Computed values

| compound | symmetry | case | functional | remark | result | expt. |
|---|---|---|---|---|---|---|
| Pt2SnSi2 | No. 194 | - | MACE-MPA-0 (machine-learned potential) | - | K_0 146 GPa | - |
| PtNiAl2 | No. 119 | - | LDA | - | min. optical phonon freq. at Γ (imag. as negative) 150.6 cm^-1 | - |
| MgHgCdSe3 | No. 156 | - | PET-OMAD-S (machine-learned potential) | without LO-TO splitting | highest phonon wavenumber at q = 0 (without LO–TO splitting) 293 cm^-1 | - |
| KMgCl3 | Pm-3m | - | SevenNet-l3i5 (machine-learned potential) | - | arithmetic mean of the Voigt and Reuss shear moduli 16.78 GPa; E_Hill 42.67 GPa; C11 53.44 GPa; C12 20.03 GPa; C44 16.82 GPa; ν (Hill average) 0.272 | - |
| NaTlBr2Cl2 | No. 8 | - | r2SCAN+D3(BJ) | - | conduction-band effective mass 0.48 m_0 | - |
| InGeS3 | No. 12 | - | SOGGA | doubtful: it includes the strain energy of another functional's geometry | ΔH_f -0.38 eV/atom | - |
| Hf2NbS5Te | No. 8 | - | r2SCAN+D3(BJ) | - | volume 22.7 Å3/atom | - |
| Fe3PtPdNi7 | No. 47 | - | rMGGAC | - | magnetic moment per atom 1.27 Bohr magnetons per atom | - |
| Zn3Al2O6 | No. 160 | - | vdW-DF-cx | - | hole effective mass (harmonic mean over directions) 1.184 m_0 | - |
| FeRhAl2 | No. 123 | in the FeCoAl2 lattice | PBEsol+DMFT | - | largest paramagnetic-state d-shell local moment at long times 0.321 μB; largest instantaneous d-shell moment m_inst 1.585 μB; mass enhancement factor 1.409 | - |
| Ni9AlSn2 | No. 139 | ordered, space group I4/mmm, 56% unlike pairs | r2SCAN | - | DOS near E_F (about ±0.4 eV) 0.693 states/eV per atom; spin polarization around the Fermi energy -30.34 %; maximum site-projected spin moment 0.234 μB | - |
| Pt2NiRu3 | R3m | - | PET-OMat-S (machine-learned potential) | - | min. optical phonon freq. at Γ (imag. as negative) 74.63 cm^-1 | - |
| Ga2Al4N3As3 | No. 8 | - | HSE06 | - | DOS near E_F (about ±0.4 eV) 0.048 states/eV per atom | - |
| NaFeF3 (sodium iron trifluoride) | No. 63 | +2% strain applied along the [010] axis | WC | - | magnetic moment per atom 0.80 Bohr magnetons per atom | - |
| TeO2F2 | P4/mmm | - | HSE06+D3(BJ) | - | calculated band gap E_g 2.10 eV | - |
| Ir2Ni3 | No. 139 | - | PBEsol | without LO-TO splitting | highest phonon wavenumber at q = 0 (without LO–TO splitting) 273 cm^-1 | - |
| SbGa4NAs4 | No. 160 | - | HSE06 | - | volume 21.6 Å3/atom | - |
| ordered Hg0.4Zn0.6S0.6Te0.4 | No. 160 | - | MACE-MPA-0 (machine-learned potential) | - | C44 14.44 GPa; ν (Hill average) 0.332; polycrystalline P-wave velocity 3.431 km s⁻¹; S-wave velocity of the polycrystalline material 1.722 km s⁻¹; elastic-constant Debye temperature T_D 192.3 K | - |
| PtRhCo8 | No. 83 | (001) in-plane biaxial strain of +1% | SevenNet-l3i5 (machine-learned potential) | - | volume 11.7 Å3/atom | - |
| Cs2SnH5F | I4mm | - | PBEsol | - | ΔH_f -0.55 eV/atom | - |
| Cd3Al2P4 | No. 15 | - | r2SCAN | - | hole effective mass (harmonic mean over directions) 0.293 m_0; arithmetic mean of the Voigt and Reuss shear moduli 28.54 GPa; E_Hill 72.11 GPa; ν (Hill average) 0.264; polycrystalline P-wave velocity 4.535 km s⁻¹ | - |
| GaB2As3 | No. 186 | (0001) in-plane biaxial strain of +1% | TM | doubtful: the gap is so narrow that the bands may be crossed or inverted | calculated band gap E_g 0.05 eV | - |
| CuNbMo14 | Cmmm | - | LDA | - | calculated band gap E_g 0.00 eV | - |
| ordered Ga0.2Al0.8P0.2As0.8 | No. 44 | - | r2SCAN | - | hole effective mass (harmonic mean over directions) 0.262 m_0 | - |
| PdTeI2 | No. 11 | - | rev-vdW-DF2 | - | ΔH_f -0.47 eV/atom | - |
| Li2TlGaSe4 | No. 121 | shear strain of +1.5% between the [001] and [110] directions | PBEsol | - | hole effective mass (harmonic mean over directions) 0.323 m_0; E(ε) − E(0) 0.263 meV/atom; shearing stress 0.225 GPa | - |
| VCr5 | No. 65 | - | PET-OMat-S (machine-learned potential) | - | K_0 217 GPa | - |
| Sn3S3Se2Te | No. 156 | (0001) in-plane biaxial strain of +0.8% | r2SCAN+D3(BJ) | - | out-of-plane strain ε_⊥ for the (0001) orientation -0.731 % | - |
| Mn2Co3NiAu2N | No. 42 | - | HSEsol | - | magnetic moment per atom 1.60 Bohr magnetons per atom | - |
| Cr8N | P42/mnm | on the lattice of V8N | PBEsol | - | DOS near E_F (about ±0.4 eV) 1.150 states/eV per atom; arithmetic mean of the Voigt and Reuss shear moduli 86.04 GPa; E_Hill 217.1 GPa; C11 257.1 GPa; C12 116.5 GPa; C13 74.96 GPa | - |
| Pd7Si | No. 225 | - | PET-OMat-S (machine-learned potential) | - | polycrystalline P-wave velocity 4.612 km s⁻¹; S-wave velocity of the polycrystalline material 1.929 km s⁻¹; elastic-constant Debye temperature T_D 263.7 K | - |
| scheelite-type yttrium vanadate | No. 88 | under 6 GPa pressure | HSE06+BSE | - | binding energy E_bind of the lowest momentum-direct exciton 0.981 eV; energy of the first bright exciton 3.864 eV; n_BSE(589 nm) 2.273 | YVO4 (I41/amd) at ambient pressure: refractive index = 1.97 (at 800 nm) |